Calculated properties

With r²SCAN+rVV10, we obtain for ClF3 on rutile-phase SnO2(110) bearing 4.7 singly coordinated OH and 4.7 bridging OH per nm² (coverage 0.78 × 10¹⁴ cm⁻², molecular state) (remark: a bond of the surface opens) a Bader charge on the adsorbate (net, positive for electron loss) of -0.31 e and a vacuum energy level shift on adsorption of 0.48 eV.

With r²SCAN+rVV10, we obtain for Ru(EtCp)2 adsorbed on bare α-Al2O3(0001) (coverage 0.73 × 10¹⁴ cm⁻², molecular state) a Bader charge on the adsorbate (net, positive for electron loss) of 0.04 e and a vacuum energy level shift on adsorption of -1.10 eV.